{"formula": "trigonal Sc₂TeO₆ (scandium tellurate)", "sg": "P321, No. 150", "xc": "r2SCAN meta-GGA", "κL along a at 300 K (BTE, r2SCAN) [W/(m K)]": 6.90, "κ_lat,b (300 K, BTE, r2SCAN) [W/(m K)]": 6.90, "lattice thermal conductivity along [001] at 300 K obtained by solving the BTE with r2SCAN force constants [W/(m K)]": 7.87, "thermal-conductivity-weighted median phonon mean free path at 300 K from r2SCAN BTE calculations [nm]": 62.8, "isotropic average of the lattice thermal conductivity tensor at 300 K without isotopic disorder (phonon Boltzmann equation, r2SCAN meta-GGA) [W/(m K)]": 7.30, "proportion of heat-carrying phonon scattering due to four-phonon interactions in an r2SCAN BTE calculation at 300 K [%]": 2.4}
{"formula": "tetragonal HgBeSi₂As₄", "sg": "I4̄, No. 82", "xc": "r2SCAN meta-GGA", "κL along a at 300 K (BTE, r2SCAN) [W/(m K)]": 9.72, "κ_lat,b (300 K, BTE, r2SCAN) [W/(m K)]": 9.72, "lattice thermal conductivity along [001] at 300 K obtained by solving the BTE with r2SCAN force constants [W/(m K)]": 7.68, "thermal-conductivity-weighted median phonon mean free path at 300 K from r2SCAN BTE calculations [nm]": 209.9, "isotropic average of the lattice thermal conductivity tensor at 300 K without isotopic disorder (phonon Boltzmann equation, r2SCAN meta-GGA) [W/(m K)]": 9.09, "proportion of heat-carrying phonon scattering due to four-phonon interactions in an r2SCAN BTE calculation at 300 K [%]": 12.8}
{"formula": "monoclinic ZnHg₂Se₃", "sg": "Cc, No. 9", "xc": "r2SCAN meta-GGA", "remark": "without scattering by electrons", "κL along a at 300 K (BTE, r2SCAN) [W/(m K)]": 0.52, "κ_lat,b (300 K, BTE, r2SCAN) [W/(m K)]": 0.43, "lattice thermal conductivity along [001] at 300 K obtained by solving the BTE with r2SCAN force constants [W/(m K)]": 0.61, "isotropic average of the lattice thermal conductivity tensor at 300 K without isotopic disorder (phonon Boltzmann equation, r2SCAN meta-GGA) [W/(m K)]": 0.52, "maximum directional lattice thermal conductivity at 300 K from the Boltzmann transport equation with r2SCAN [W/(m K)]": 0.61}
{"formula": "Ga4SnAs2Se", "sg": "I-42m", "xc": "r2SCAN+rVV10", "κL along a at 300 K (BTE, r2SCAN) [W/(m K)]": 13.29, "κ_lat,b (300 K, BTE, r2SCAN) [W/(m K)]": 13.29, "lattice thermal conductivity along [001] at 300 K obtained by solving the BTE with r2SCAN force constants [W/(m K)]": 9.73, "thermal-conductivity-weighted median phonon mean free path at 300 K from r2SCAN BTE calculations [nm]": 105.5, "isotropic average of the lattice thermal conductivity tensor at 300 K without isotopic disorder (phonon Boltzmann equation, r2SCAN meta-GGA) [W/(m K)]": 12.36, "4ph share of heat-carrying phonon scattering at T = 300 K in vdW-corrected r2SCAN [%]": 9.5}
{"formula": "hexagonal ZnMg₈N₆", "sg": "P6₃/mcm, No. 193", "xc": "r2SCAN meta-GGA", "κL along a at 300 K (BTE, r2SCAN) [W/(m K)]": 5.91, "κ_lat,b (300 K, BTE, r2SCAN) [W/(m K)]": 5.91, "lattice thermal conductivity along [001] at 300 K obtained by solving the BTE with r2SCAN force constants [W/(m K)]": 8.42, "thermal-conductivity-weighted median phonon mean free path at 300 K from r2SCAN BTE calculations [nm]": 39.8, "isotropic average of the lattice thermal conductivity tensor at 300 K without isotopic disorder (phonon Boltzmann equation, r2SCAN meta-GGA) [W/(m K)]": 6.91, "proportion of heat-carrying phonon scattering due to four-phonon interactions in an r2SCAN BTE calculation at 300 K [%]": 4.1}
{"formula": "rhombohedral Tm₂GeTe", "sg": "R3̄m, No. 166", "xc": "r2SCAN+rVV10", "remark": "without scattering by electrons; metallic, and in good metals electrons carry most of the heat; the lattice part leaves out scattering by electrons, so may be too high", "κL along a at 300 K (BTE, r2SCAN) [W/(m K)]": 13.99, "κ_lat,b (300 K, BTE, r2SCAN) [W/(m K)]": 13.99, "lattice thermal conductivity along [001] at 300 K obtained by solving the BTE with r2SCAN force constants [W/(m K)]": 12.17, "isotropic average of the lattice thermal conductivity tensor at 300 K without isotopic disorder (phonon Boltzmann equation, r2SCAN meta-GGA) [W/(m K)]": 13.67, "maximum directional lattice thermal conductivity at 300 K from the Boltzmann transport equation with r2SCAN [W/(m K)]": 13.99}
{"formula": "tetragonal PbMg₂SiP₄", "sg": "I4̄, No. 82", "xc": "r2SCAN meta-GGA", "κL along a at 300 K (BTE, r2SCAN) [W/(m K)]": 12.96, "κ_lat,b (300 K, BTE, r2SCAN) [W/(m K)]": 12.96, "lattice thermal conductivity along [001] at 300 K obtained by solving the BTE with r2SCAN force constants [W/(m K)]": 11.59, "thermal-conductivity-weighted median phonon mean free path at 300 K from r2SCAN BTE calculations [nm]": 289.3, "isotropic average of the lattice thermal conductivity tensor at 300 K without isotopic disorder (phonon Boltzmann equation, r2SCAN meta-GGA) [W/(m K)]": 12.68, "proportion of heat-carrying phonon scattering due to four-phonon interactions in an r2SCAN BTE calculation at 300 K [%]": 6.5}
{"formula": "rhombohedral ZnCdSeS", "sg": "R3m, No. 160", "xc": "r2SCAN+rVV10", "κL along a at 300 K (BTE, r2SCAN) [W/(m K)]": 10.07, "κ_lat,b (300 K, BTE, r2SCAN) [W/(m K)]": 10.07, "lattice thermal conductivity along [001] at 300 K obtained by solving the BTE with r2SCAN force constants [W/(m K)]": 8.99, "thermal-conductivity-weighted median phonon mean free path at 300 K from r2SCAN BTE calculations [nm]": 92.3, "isotropic average of the lattice thermal conductivity tensor at 300 K without isotopic disorder (phonon Boltzmann equation, r2SCAN meta-GGA) [W/(m K)]": 10.09, "proportion of heat-carrying phonon scattering due to four-phonon interactions in an r2SCAN BTE calculation at 300 K [%]": 22.4}
{"formula": "monoclinic ScS₂", "sg": "C2/m, No. 12", "xc": "r2SCAN meta-GGA", "κL along a at 300 K (BTE, r2SCAN) [W/(m K)]": 3.80, "κ_lat,b (300 K, BTE, r2SCAN) [W/(m K)]": 10.03, "lattice thermal conductivity along [001] at 300 K obtained by solving the BTE with r2SCAN force constants [W/(m K)]": 9.34, "thermal-conductivity-weighted median phonon mean free path at 300 K from r2SCAN BTE calculations [nm]": 28.3, "isotropic average of the lattice thermal conductivity tensor at 300 K without isotopic disorder (phonon Boltzmann equation, r2SCAN meta-GGA) [W/(m K)]": 7.80, "proportion of heat-carrying phonon scattering due to four-phonon interactions in an r2SCAN BTE calculation at 300 K [%]": 9.6}
{"formula": "cubic OsSr₂H₆", "sg": "Fm3̄m, No. 225", "xc": "r2SCAN meta-GGA", "κL along a at 300 K (BTE, r2SCAN) [W/(m K)]": 13.80, "κ_lat,b (300 K, BTE, r2SCAN) [W/(m K)]": 13.80, "lattice thermal conductivity along [001] at 300 K obtained by solving the BTE with r2SCAN force constants [W/(m K)]": 13.80, "thermal-conductivity-weighted median phonon mean free path at 300 K from r2SCAN BTE calculations [nm]": 48.6, "isotropic average of the lattice thermal conductivity tensor at 300 K without isotopic disorder (phonon Boltzmann equation, r2SCAN meta-GGA) [W/(m K)]": 14.09, "proportion of heat-carrying phonon scattering due to four-phonon interactions in an r2SCAN BTE calculation at 300 K [%]": 15.0}
{"formula": "wurtzite-derived magnesium germanium nitride", "xc": "r2SCAN meta-GGA", "κL along a at 300 K (BTE, r2SCAN) [W/(m K)]": 62.58, "κ_lat,b (300 K, BTE, r2SCAN) [W/(m K)]": 66.05, "lattice thermal conductivity along [001] at 300 K obtained by solving the BTE with r2SCAN force constants [W/(m K)]": 67.57, "thermal-conductivity-weighted median phonon mean free path at 300 K from r2SCAN BTE calculations [nm]": 279.9, "isotropic average of the lattice thermal conductivity tensor at 300 K without isotopic disorder (phonon Boltzmann equation, r2SCAN meta-GGA) [W/(m K)]": 72.27, "proportion of heat-carrying phonon scattering due to four-phonon interactions in an r2SCAN BTE calculation at 300 K [%]": 2.0}
{"formula": "InGa2P3", "sg": "Cc", "xc": "r2SCAN+rVV10", "κL along a at 300 K (BTE, r2SCAN) [W/(m K)]": 41.19, "κ_lat,b (300 K, BTE, r2SCAN) [W/(m K)]": 36.93, "lattice thermal conductivity along [001] at 300 K obtained by solving the BTE with r2SCAN force constants [W/(m K)]": 36.49, "thermal-conductivity-weighted median phonon mean free path at 300 K from r2SCAN BTE calculations [nm]": 454.9, "isotropic average of the lattice thermal conductivity tensor at 300 K without isotopic disorder (phonon Boltzmann equation, r2SCAN meta-GGA) [W/(m K)]": 39.50, "proportion of heat-carrying phonon scattering due to four-phonon interactions in an r2SCAN BTE calculation at 300 K [%]": 17.8}
{"formula": "orthorhombic SiTe (silicon monotelluride)", "sg": "Cmc2₁, No. 36", "xc": "r2SCAN+rVV10", "κL along a at 300 K (BTE, r2SCAN) [W/(m K)]": 13.24, "κ_lat,b (300 K, BTE, r2SCAN) [W/(m K)]": 1.58, "lattice thermal conductivity along [001] at 300 K obtained by solving the BTE with r2SCAN force constants [W/(m K)]": 13.92, "thermal-conductivity-weighted median phonon mean free path at 300 K from r2SCAN BTE calculations [nm]": 27.8, "isotropic average of the lattice thermal conductivity tensor at 300 K without isotopic disorder (phonon Boltzmann equation, r2SCAN meta-GGA) [W/(m K)]": 10.09, "proportion of heat-carrying phonon scattering due to four-phonon interactions in an r2SCAN BTE calculation at 300 K [%]": 10.0}
{"formula": "Li2SrSiTe4", "sg": "I-42m", "xc": "r2SCAN+rVV10", "κL along a at 300 K (BTE, r2SCAN) [W/(m K)]": 1.57, "κ_lat,b (300 K, BTE, r2SCAN) [W/(m K)]": 1.57, "lattice thermal conductivity along [001] at 300 K obtained by solving the BTE with r2SCAN force constants [W/(m K)]": 1.27, "thermal-conductivity-weighted median phonon mean free path at 300 K from r2SCAN BTE calculations [nm]": 16.5, "isotropic average of the lattice thermal conductivity tensor at 300 K without isotopic disorder (phonon Boltzmann equation, r2SCAN meta-GGA) [W/(m K)]": 1.50, "proportion of heat-carrying phonon scattering due to four-phonon interactions in an r2SCAN BTE calculation at 300 K [%]": 11.4}
{"formula": "tetragonal SnIn₂ZnP₄", "sg": "I4̄2m, No. 121", "xc": "r2SCAN+rVV10", "κL along a at 300 K (BTE, r2SCAN) [W/(m K)]": 39.70, "κ_lat,b (300 K, BTE, r2SCAN) [W/(m K)]": 39.70, "lattice thermal conductivity along [001] at 300 K obtained by solving the BTE with r2SCAN force constants [W/(m K)]": 39.81, "thermal-conductivity-weighted median phonon mean free path at 300 K from r2SCAN BTE calculations [nm]": 469.2, "isotropic average of the lattice thermal conductivity tensor at 300 K without isotopic disorder (phonon Boltzmann equation, r2SCAN meta-GGA) [W/(m K)]": 42.28, "4ph share of heat-carrying phonon scattering at T = 300 K in vdW-corrected r2SCAN [%]": 21.6}
{"formula": "orthorhombic InSm₂Te", "sg": "Cmcm, No. 63", "xc": "r2SCAN meta-GGA", "remark": "without scattering by electrons; metallic, and in good metals electrons carry most of the heat; the lattice part leaves out scattering by electrons, so may be too high", "κL along a at 300 K (BTE, r2SCAN) [W/(m K)]": 7.68, "κ_lat,b (300 K, BTE, r2SCAN) [W/(m K)]": 3.78, "lattice thermal conductivity along [001] at 300 K obtained by solving the BTE with r2SCAN force constants [W/(m K)]": 8.04, "isotropic average of the lattice thermal conductivity tensor at 300 K without isotopic disorder (phonon Boltzmann equation, r2SCAN meta-GGA) [W/(m K)]": 6.71, "maximum directional lattice thermal conductivity at 300 K from the Boltzmann transport equation with r2SCAN [W/(m K)]": 8.04}